PBE+D3(BJ) run on ZrPtS2Se2 in P2/m finished: theoretical density = 6.606 g/cc, mean nearest-neighbour (NN) spacing = 2.497 Å, a-axis lattice constant = 5.886 Å, cell parameter along the b axis = 3.685 Å, c lattice constant = 5.927 Å, conventional unit cell angle β = 96.32 deg